DFT results

Calculations on Na3NiO3 [P-1, triclinic] with r²SCAN+U yield a m*_DOS (electrons) of 20 m₀, an effective density of states in the conduction band at 300 K of 2.3e+21 cm^-3, an energy separation to the next conduction band of the same spin of 0.06 eV, a hole effective mass of 10 m₀, a hole density-of-states effective mass of 8.6 m₀ and an effective DOS N_v (T = 300 K) of 6.3e+20 cm^-3.
Calculations on Na5Nd4Ge4O16F [I-4, tetragonal] with DFT-r2SCAN yield a m*_DOS (electrons) of 0.47 m₀, an effective density of states in the conduction band at 300 K of 8e+18 cm^-3, a splitting between the lowest and second-lowest conduction bands of 1.48 eV, a hole effective mass of 12 m₀, a hole density-of-states effective mass of 12 m₀ and an effective DOS N_v (T = 300 K) of 1e+21 cm^-3.
Calculations on K4PtO4 [C2/m, monoclinic] with DFT-r2SCAN yield a m*_DOS (electrons) of 15 m₀, an effective density of states in the conduction band at 300 K of 1.5e+21 cm^-3, an energy separation to the next conduction band of the same spin of 0.16 eV, a hole effective mass of 30 m₀, a hole density-of-states effective mass of 17 m₀ and an effective DOS N_v (T = 300 K) of 1.7e+21 cm^-3.
Calculations on Na2AlVF7 [Imma] with r²SCAN+U yield a m*_DOS (electrons) of 0.60 m₀, an effective density of states in the conduction band at 300 K of 1.2e+19 cm^-3, an energy separation to the next conduction band of the same spin of 1.62 eV and a spacing between the uppermost valence band and the next one of like spin of 0.00 eV.
Calculations on Rb2Zn2Te2S [C2/m, monoclinic] with r²SCAN+rVV10 yield a m*_DOS (electrons) of 0.81 m₀, an effective density of states in the conduction band at 300 K of 1.8e+19 cm^-3, a splitting between the lowest and second-lowest conduction bands of 1.27 eV, a hole effective mass of 0.70 m₀, a hole density-of-states effective mass of 1.5 m₀ and an effective DOS N_v (T = 300 K) of 4.4e+19 cm^-3.
With r²SCAN+rVV10, we obtain for Cs2AcScSe4 [P2/m, monoclinic] a m*_DOS (electrons) of 0.91 m₀, an effective density of states in the conduction band at 300 K of 2.2e+19 cm^-3, a splitting between the lowest and second-lowest conduction bands of 0.04 eV, a hole effective mass of 0.82 m₀, a hole density-of-states effective mass of 1.0 m₀ and an effective DOS N_v (T = 300 K) of 2.6e+19 cm^-3.
With DFT-r2SCAN, we obtain for LaMoN3 [Ama2, orthorhombic] a m*_DOS (electrons) of 0.54 m₀, an effective density of states in the conduction band at 300 K of 1e+19 cm^-3, a splitting between the lowest and second-lowest conduction bands of 1.19 eV, a hole effective mass of 1.1 m₀, a hole density-of-states effective mass of 3.3 m₀ and an effective DOS N_v (T = 300 K) of 1.5e+20 cm^-3.
With r²SCAN+rVV10, we obtain for Na3Sc2SbTe6 [C2/m] a m*_DOS (electrons) of 2.3 m₀, an effective density of states in the conduction band at 300 K of 8.7e+19 cm^-3, a splitting between the lowest and second-lowest conduction bands of 0.02 eV, a hole effective mass of 0.86 m₀, a hole density-of-states effective mass of 3.5 m₀ and an effective DOS N_v (T = 300 K) of 1.6e+20 cm^-3.